When CdSiN2 (space group I-42d) (+1.2% isotropic strain within the (001) plane) is calculated with HSE06 hybrid DFT (remark: doubtful), the directional harmonic mean hole mass ⟨1/mh*⟩⁻¹ is 0.996 m_e.

We ran r2SCAN meta-GGA on Hf2Mg2SbAs (space group Cmcm) (-1% isotropic strain within the (001) plane) and found that its a-axis lattice constant is 5.931 Å, its b is 14.28 Å, its unit-cell parameter c is 6.012 Å, its D_calc is 7.856 g/cm^3, its mean nearest-neighbor separation is 2.793 Å and its shortest Mg–neighbor distance in the first coordination shell is 2.742 Å.

We ran r2SCAN meta-GGA on B1 TaC (-0.8% isotropic strain within the (001) plane) and found that its DOS within ~0.2 eV of EF is 0.292 states/eV per atom, its average Fermi velocity is 10.26 10⁵ m/s, its total energy per atom referenced to zero strain is 4.041 meV/atom and its mean in-plane normal stress in the tension-positive convention is -7.317 GPa.

We ran rSCAN on AlNi2Nb (space group P4/mmm) (keeping the NbPd2Al lattice) and found that its DOS within ~0.2 eV of EF is 0.842 states/eV per atom and its average Fermi velocity is 3.759 10⁵ m/s.

When Al2GaIn3Sb5P (space group Cm) is calculated with DFT (PBEsol), the threshold energy for strong absorption (10 per micrometer) is 1.395 eV, the optical reflectivity at a wavelength of 589 nm is 42.14 %, the index of refraction n for 589 nm light is 4.040, the imaginary refractive index (589 nm) is 1.590, the index of refraction n for 193 nm light is 0.724 and the imaginary refractive index (193 nm) is 2.155.

When La3B2C2N2 (space group C2/m) is calculated with DFT-LDA (remark: doubtful: it includes the strain energy of another functional's geometry), the heat of formation is -0.85 eV per atom.

When Ba2HgMoO6 (space group Fm-3m) is calculated with DFT-LDA, the volume per atom is 14.4 Å3/atom.

We ran r2SCAN meta-GGA on Ga4As3P (space group P-43m) and found that its volume per atom is 22.1 Å3/atom.

We ran SOGGA on CuZnTe2 (space group P3m1) and found that its volume per atom is 25.6 Å3/atom.

We ran SG4 on CaSb (space group P63/mmc) (+3% isotropic strain within the (0001) plane) (remark: doubtful: the k-mesh, or the interpolation on it, may be too coarse) and found that its volume per atom is 33.1 Å3/atom.

When CuNi2Ru3 (space group P3m1) is calculated with MACE-MPA-0 (machine-learned potential) (remark: without LO-TO splitting), the ω_max(Γ) is 240 1/cm.

We ran DFT-LDA on Hg3CdTe4 (space group I-42m) (remark: doubtful: it includes the strain energy of another functional's geometry) and found that its heat of formation is -0.19 eV per atom.

When GaFePdHf (space group I-4m2) (sheared by +2.4% between the [001] and [110] axes) is calculated with HSE06 hybrid DFT, the total magnetic moment per atom is 0.00 μB per atom.

We ran r2SCAN meta-GGA on AuPdV (space group Pmmm) (under uniaxial strain of +1% in the [001] direction) and found that its longest Pd–X distance (X = first-shell neighbor) is 2.873 Å and its average transverse strain is -0.325 %.

We ran TPSS on WSi7C8 (space group P3m1) (remark: doubtful: it includes the strain energy of another functional's geometry) and found that its heat of formation is -0.21 eV per atom.

When KLiZnO2 (space group C2/m) (+2.4% uniaxial strain along [001]) is calculated with DFT (PBEsol), the theoretical direct band gap is 2.282 eV.

When Fe5Pt6Co (space group Cmmm) (pressure: 5 GPa) is calculated with DFT (PBEsol), the volume per atom is 13.1 Å3/atom.

We ran r2SCAN meta-GGA on AsVO4 (space group I41/a) and found that its D_calc is 4.924 g/cm^3, its mean nearest-neighbor separation is 1.814 Å, its a-axis lattice constant is 4.869 Å, its unit-cell parameter c is 10.80 Å and its mean distance between the arsenic site and the 8 closest atoms is 2.249 Å.

We ran DFT (PBEsol) on W2Zr3 (space group I4/mmm) and found that its theoretical energy band gap is 0.00 eV.

When Ru3WNb2Ti2 (space group P4mm) is calculated with WC, the DOS within ~0.2 eV of EF is 0.559 states/eV per atom.

We ran HSE06 hybrid DFT on AgV2O6 (space group P-1) (pressure: 8 GPa) (remark: doubtful: the run may have ended in a false, metastable or unconverged electronic or spin state) and found that its total magnetic moment per atom is 0.01 μB per atom.

When Sn2In3Au4Sb (space group P3m1) is calculated with DFT (PBEsol), the volume per atom is 23.3 Å3/atom.

We ran r2SCAN meta-GGA on TiSi3TaC5 (space group P3m1) and found that its a-axis lattice constant is 3.186 Å, its unit-cell parameter c is 13.29 Å, its D_calc is 5.301 g/cm^3 and its mean nearest-neighbor separation is 1.931 Å.

When Cu2MnTeO6 (space group R3) (-0.75% isotropic strain within the (0001) plane) is calculated with HSE06 hybrid DFT, the highest spin moment of any atom is 3.495 μ_B.